Simulation summary

* CuMgNiY (F-43m), (1 1 0) surface plane, 11.4 Å film: HSE06 (remark: doubtful: it includes the strain energy of another functional's geometry) E_surf 1.06 J/m^2
* Al₃CoNi₃ (Imm2): MACE-MPA-0 (machine-learned potential) E_form -0.38 eV per atom